## reaction Mo(acac)3(g) + 7/3 BH3(g) → Mo(s) + 7/3 BH2OC(CH3)(CHC(CH3)(O))(g) + 4/3 C2H4(g) + 2/3 CO2(g) + 5/6 H2(g), acac: acetylacetonate
ωB97M(2) with measured sublimation enthalpies results
remark: the same calculation in ωB97M-V missed its lab check
ΔH(298 K) of reaction: -2.91 eV

## reaction TaCp(CO)4(g) + 2 SiH4(g) → TaSi2(s) + 5/3 CH3CHCH2(g) + 4 CO(g) + 3/2 H2(g)
ωB97M-V with measured sublimation enthalpies and rev-vdW-DF2's formation energy of the solid results
remark: this method missed its lab check
ΔH(298 K) of reaction: -0.81 eV

## reaction 1/2 [RhCl(CO)2]2(g) + 1/4 Si2H6(g) → Rh(s) + 1/2 SiCl2(g) + 2 CO(g) + 3/4 H2(g)
ωB97M-V with measured sublimation enthalpies results
remark: this method missed its lab check
ΔH(298 K) of reaction: 0.40 eV

## the reaction 3 MoI4(g) + 7 SiHCl3(g) + H2(g) → Mo3Si(s) + 6 SiCl2I2(g) + 9 HCl(g)
ωB97M-V with measured sublimation enthalpies and rev-vdW-DF2's formation energy of the solid results
remark: this method missed its lab check
ΔH(298 K) of reaction: -2.21 eV